Simulation summary

1. NiIn5 (Pmma): WC average DOS within approximately ±0.4 eV of the Fermi level 0.417 states/eV per atom
2. WSn3S6Se2 (Pm): DFT-LDA average DOS within approximately ±0.4 eV of the Fermi level 0.210 states/eV per atom
3. WCoPt2 (I4/mmm), spins alternating (110) planes: DFT (PBEsol) (remark: doubtful: the average over energy may be far from the value at the Fermi level itself, and can even change the other way) average DOS within approximately ±0.4 eV of the Fermi level 1.052 states/eV per atom
4. TaNbSe (Imma): HSE03 average DOS within approximately ±0.4 eV of the Fermi level 0.506 states/eV per atom
5. Zr3Pd3Al2Ga (Amm2), Amm2-type order, 33% pairs of dissimilar atoms: DFT-LDA average DOS within approximately ±0.4 eV of the Fermi level 0.524 states/eV per atom
6. Al8Te3Se (Amm2): DFT (PBEsol) average DOS within approximately ±0.4 eV of the Fermi level 0.334 states/eV per atom
7. VW4Ge3 (I4/mcm), under biaxial strain of +1.5% in the (001) plane, other dimensions fixed: r2SCAN meta-GGA (remark: doubtful: the average over energy may be far from the value at the Fermi level itself, and can even change the other way) average DOS within approximately ±0.4 eV of the Fermi level 0.506 states/eV per atom
8. Hf3Ni4Si4 (Immm): vdW-DF2 average DOS within approximately ±0.4 eV of the Fermi level 0.427 states/eV per atom